Calculated properties

## amorphous InGaZnO4 of low density (4.75 g/cm³), Zn atom (bonded to 4 O; 3.62 Å from the defect) at an O vacancy (charge 0; the missing O was bonded to 2 In and 1 Zn; nearest metals In at 2.1 Å, In at 2.2 Å, Zn at 2.5 Å, Zn at 2.8 Å and Zn at 3.6 Å)
HSE06 on r²SCAN geometries results
remark: such values missed their lab check; a learned potential made the glass
⁶⁷Zn quadrupolar coupling constant C_Q: 15.8 MHz